First-principles data

With rVV10, we obtain for Cu₂Bi₂PNCl₂ (space group R3m) (at 1.5 GPa) a N(E) within ~0.2 eV of E_F of 0.654 states/eV per atom.